| formula | space group | case | theory | remark | substitutional energy [eV] |
|---|---|---|---|---|---|
| niobium nickel silicide NbNiSi | F-43m | Mn atom occupying a Nb lattice site (Mn(Nb)), substitution level 1/8 | DFT-r2SCAN | doubtful: it includes the strain energy of another functional's geometry | -0.78 |
| ordered Si₀.₈₇₅Ge₀.₁₂₅ | P-43m | Sn atom occupying a Ge lattice site (Sn(Ge)), substitution level 1/4 | SevenNet-0 (machine-learned potential) | - | 0.44 |
| ordered Ga₀.₆Al₀.₄As | Cm | Bi atom occupying an As lattice site (Bi(As)) (site 4 of 5), substitution level 1/15 | DFT (LDA) | doubtful: it includes the strain energy of another functional's geometry | 1.16 |
| GeSb₂Te₄ | R-3m | Sn atom occupying a Ge lattice site (Sn(Ge)), substitution level 1/4 | SCAN | doubtful: it includes the strain energy of another functional's geometry | -0.35 |
| ordered Ge₀.₈₇₅Si₀.₁₂₅ | Pmn2₁ | Al atom occupying a Si lattice site (Al(Si)), substitution level 1/4 | r2SCAN+rVV10 | - | 0.17 |
| C₆Si₅Sn | R3 | B atom occupying a C lattice site (B(C)) (site 4 of 4), substitution level 1/12 | DFT-PBE | - | 1.46 |
| potassium scandium oxide KScO₂ | R-3m | Eu atom occupying a K lattice site (Eu(K)), substitution level 1/7 | MACE-MPA-0 (machine-learned potential) | - | -0.48 |
| yttrium scandium indium nitride YSc₂InN₄ | I-4m2 | Hf atom occupying a Sc lattice site (Hf(Sc)) (site 1 of 2), substitution level 1/8 | PW91 | doubtful: it includes the strain energy of another functional's geometry | 0.24 |
| cadmium titanium chloride CdTiCl₆ | - | Hf atom occupying a Ti lattice site (Hf(Ti)) in a sheet, substitution level 1/4 | DFT (LDA) | doubtful: it includes the strain energy of another functional's geometry | -1.55 |
| CHf₂N₃Zr₂ | R3m | B atom occupying a N lattice site (B(N)) (next to 6 Zr), substitution level 1/12 | r2SCAN+rVV10 | doubtful: it includes the strain energy of another functional's geometry | 2.62 |
| A15 Nb₃Sn | Pm-3n | Bi atom occupying a Sn lattice site (Bi(Sn)), substitution level 1/8 | DFT-PBEsol | - | 0.74 |
| potassium lithium tantalum oxide KLiTa₂O₆ | R3 | Ba atom occupying a K lattice site (Ba(K)), substitution level 1/4 | DFT-PBE | doubtful: it includes the strain energy of another functional's geometry | -1.54 |
| HfSSe | P-6m2 | Cl atom occupying a Se lattice site (Cl(Se)), substitution level 1/8 | DFT-PBE | doubtful: it includes the strain energy of another functional's geometry | -0.81 |
| barium hafnium tin oxide Ba₃Hf₂SnO₉ | P4/mmm | Y atom occupying a Ba lattice site (Y(Ba)) (site 2 of 2), substitution level 1/6 | DFT-PBEsol | - | 0.81 |
| NbTiAl₁₀ intermetallic | P312 | Zn atom occupying an Al lattice site (Zn(Al)) (site 2 of 5), substitution level 1/30 | MACE-MPA-0 (machine-learned potential) | - | 0.42 |
| GaSb | R3m | Zn substituting for Ga, under -1.5% of biaxial strain in the (111) plane, 1 in 16 | DFT-PBE | doubtful | 0.22 |
| ordered Si₀.₅Ge₀.₅ | P3m1 | In atom occupying a Si lattice site (In(Si)), substitution level 1/18 | DFT-r2SCAN | doubtful | 0.84 |
| sodium chromium selenide NaCrSe₂ | R-3m | Mg atom occupying a Na lattice site (Mg(Na)), substitution level 1/7 | SevenNet-0 (machine-learned potential) | - | 0.20 |
| IOY | - | Cl atom occupying an O lattice site (Cl(O)) in a sheet, substitution level 1/8 | DFT-PBEsol | - | 5.99 |
| B20 CoSi | - | As atom occupying a Si lattice site (As(Si)), substitution level 1/16 | MS2 | doubtful: it includes the strain energy of another functional's geometry | 1.13 |
| LuAl3 | P63/mmc | Zn substituting for Al, 1 in 18 | DFT-r2SCAN | - | 0.14 |
| ordered Ge₁.₅Si₁.₅N₄ | C2 | Sb atom occupying a Ge lattice site (Sb(Ge)) (site 2 of 2), substitution level 1/6 | WC | doubtful: it includes the strain energy of another functional's geometry | 3.65 |
| 211 MAX phase AlCNb₂ | - | Cd atom occupying an Al lattice site (Cd(Al)), ε_biaxial = -0.75%, strain plane (0001) in the ordered-cell basis, doping level 1/8 | MACE-MPA-0 (machine-learned potential) | - | 1.31 |
| β-Li₃O₄P | - | S atom occupying an O lattice site (S(O)) (site 2 of 3), substitution level 1/16 | DFT-PBEsol | - | 3.86 |